* monoclinic Pd$_{3}$Pt$_{3}$Ge$_{8}$ (P2/m): PBEsol ΔE$_{f}$ -0.37 eV per atom
* rhombohedral Pt$_{2}$Cu$_{2}$Mn (R$\bar{3}$m): PET-OMat-S (machine-learned potential) (remark: not the ground state; without LO-TO splitting) highest phonon wavenumber at q = 0 (without LO–TO splitting) 259 cm^-1
* rhombohedral BiOF (R$\bar{3}$m): PBEsol+D3 m$_{e}$* 0.57 m_0
* orthorhombic WRh$_{2}$Co (Cmcm): MACE-MPA-0 (machine-learned potential) volume per atom 13.6 Å³ per atom
* monoclinic InAl$_{2}$BN$_{4}$ (P2/m): HSE06 ρ 5.354 g/cm3, mean nearest-neighbour distance 1.894 angstrom, a 5.327 angstrom, unit-cell parameter b 2.753 angstrom, c lattice constant 5.531 angstrom, angle β between the conventional lattice vectors a and c 115.7 °
* La2PtGa10 (I4/mmm): MACE-MPA-0 (machine-learned potential) shear modulus (VRH average) 31.09 GPa, VRH Young's modulus 81.69 GPa, elastic stiffness coefficient c$_{11}$ 110.9 GPa, elastic stiffness coefficient c$_{12}$ 50.98 GPa, elastic stiffness coefficient c$_{13}$ 55.49 GPa, elastic stiffness coefficient c$_{33}$ 112.8 GPa
* trigonal Cs$_{2}$YScSe$_{4}$ (P$\bar{3}$m1): HSE06 ΔE$_{f}$ -1.86 eV per atom
* monoclinic Ta$_{6}$O (C2/m), at 9 GPa: r2SCAN average DOS within approximately ±0.4 eV of the Fermi level 0.577 states/eV per atom